DFT results

La2FeAlO6 [No. 148] by r²SCAN => crystal density 6.56 g/cm^3, atomisation energy per atom 6.49 eV atom⁻¹
BaZnGa [No. 191] by r²SCAN => crystal density 5.25 g/cm^3, energy above the lowest-energy combination of other phases 33 meV per atom, atomisation energy per atom 2.50 eV atom⁻¹, N(EF) 0.61 per eV per atom
SrPr3IrP3 [No. 166] by GGA-PBEsol (remark: 4f moments left out) => net magnetization 0.00 μB per atom
silver aluminum sulfide (AgAlS2) [No. 156] by HSE => computed minimum direct band gap 2.97 eV [experimental value: AgAlS2 (chalcopyrite, I-42d): band gap = 3.13 eV]
RbSrHgBi [F-43m] by r²SCAN => net magnetization 0.00 μB per atom
BiSb(BO3)2 [No. 7] by HSE => computed minimum direct band gap 4.83 eV
ordered K0.5Na0.5AlS2 [No. 82] by HSEsol => volume 23.3 Å^3/atom
VFe3Si2 [P-3m1] by r²SCAN => largest atom-resolved magnetic moment 1.03 μB, μ0M 0.00 T, magnitude of the spin polarization at the Fermi level 0.0 %
ZrFe4As2 [P42/mnm] by GGA-PBEsol => largest atom-resolved magnetic moment 1.45 μB, μ0M 0.73 T, magnitude of the spin polarization at the Fermi level 15 %, energy change from FM to the most stable non-FM ordering 30 meV per magnetic atom
CsNaTe [No. 129] by GGA-PBE => crystal density 3.79 g/cm^3, energy above the lowest-energy combination of other phases -42 meV per atom, atomisation energy per atom 2.44 eV atom⁻¹
MgW3N6 [P63/mmc] by r²SCAN => shear modulus 229 GPa, E 557 GPa
Ti2Be3Si [P63/mmc] by r²SCAN => crystal density 3.63 g/cm^3, energy above the lowest-energy combination of other phases 32 meV per atom, N(EF) 0.47 per eV per atom
potassium tribromide (KBr3) [No. 123] by r²SCAN => net magnetization 0.00 μB per atom
UBC [Cmcm] by GGA-PBEsol => energy to promote an f electron to empty band states (Hubbard-I limit) 2.6 eV
ZnBe2Cl6 [No. 122] by GGA-PBE => crystal density 2.24 g/cm^3, energy above the lowest-energy combination of other phases 22 meV per atom, atomisation energy per atom 3.26 eV atom⁻¹
Mn2Rh3TiTe3 [No. 44] by r²SCAN+rVV10 => largest atom-resolved magnetic moment 4.19 μB, μ0M 0.61 T, magnitude of the spin polarization at the Fermi level 99 %, energy change from FM to the most stable non-FM ordering 16 meV per magnetic atom
iron(III) selenide (Fe2Se3) [No. 9] by r²SCAN => energy change from FM to the most stable non-FM ordering -511 meV per magnetic atom
BaSc2S4 [No. 63] by r²SCAN+rVV10 => crystal density 3.74 g/cm^3, energy above the lowest-energy combination of other phases 36 meV per atom, atomisation energy per atom 5.59 eV atom⁻¹
NaCaBiI6 [No. 149] by vdW-DF-cx => net magnetization 0.00 μB per atom
AgCrF5 [No. 15] by r²SCAN => largest atom-resolved magnetic moment 2.19 μB, μ0M 0.24 T, energy change from FM to the most stable non-FM ordering 32 meV per magnetic atom
KMoF4 [No. 127] by r²SCAN => net magnetization 0.00 μB per atom
GdIrSn [No. 189] by r²SCAN => largest atom-resolved magnetic moment 7.10 μB, μ0M 1.32 T, magnitude of the spin polarization at the Fermi level 1 %, energy change from FM to the most stable non-FM ordering 4 meV per magnetic atom
MgGa2Te2Cl2 [No. 156] by HSE => computed band gap Eg 2.18 eV
Mn3CoGe4 [R3] by r²SCAN => volume 13.5 Å^3/atom